DFT results

[r2SCAN meta-GGA] CoSc4Zn (#216): mean Bader charge (Sc) = 1.14 e, mean Bader charge (Co) = -2.71 e, mean Bader charge (Zn) = -1.55 e
[r2SCAN meta-GGA] Ga2PdTb (#63): quadrupole coupling size (Ga) = 16.0 MHz, highest NQR line (Ga) = 8.08 MHz
[r2SCAN meta-GGA] O5SrUZn (#15): nearest neighbours (Zn–O) = 1.94 Å, nearest neighbours (U–O) = 2.02 Å, nearest neighbours (Sr–O) = 2.46 Å
[r2SCAN meta-GGA] Pd8Si2Sn (#12): formation energy = -0.57 eV per atom
[r2SCAN meta-GGA] Al3BaFe (#221): states at the Fermi level = 0.31 per eV per atom
[r2SCAN+U] Bi2MoO8Sb (#65): shear modulus = 59.2 GPa, Young's modulus = 158 GPa, Poisson ratio = 0.33, density = 7.50 g/cm³, hydrostatic bulk modulus = 153 GPa, universal anisotropy index = 4.4
[r2SCAN meta-GGA] AgLaSc (#129): colour CIELAB (L*) = 82, colour CIELAB (a*) = -3, colour CIELAB (b*) = 10, colour CIELAB (C*) = 10
[r2SCAN meta-GGA] Sr3Au8In3 (C2/m): resistivity times mean free path along worst axis = 29.3 ×10⁻¹⁶ Ω m²